tetragonal ordered Na0.5Li0.5I3O8 [P-4], under an applied pressure of 10 GPa by r2SCAN -> mean electron mass 0.58 m_e
monoclinic Zn2Ta2O7 [C2/m] by PBE -> mean electron mass 1.20 m_e
HfZrSiGeO8 [I-4m2], +3.6% biaxial strain in the (001) plane, other dimensions held by r2SCAN -> mean electron mass 2.48 m_e
orthorhombic YSc2In2N5 [Immm] by PBE (remark: doubtful) -> mean electron mass 0.16 m_e
trigonal GaAlBN3 [P3m1], under an applied pressure of 9 GPa by LAK -> mean electron mass 0.41 m_e
tetragonal LaZnPO [P4/nmm], ε_biax = -1% in the (100) plane by PBE -> mean electron mass 0.26 m_e
tetragonal LaAgTa2O7 [I-4m2], [110] axis strained uniaxially by -1% by r2SCAN+D3(BJ) -> mean electron mass 0.54 m_e
monoclinic ordered Sn0.25Si0.75O2 [C2] by r2SCAN -> mean electron mass 0.77 m_e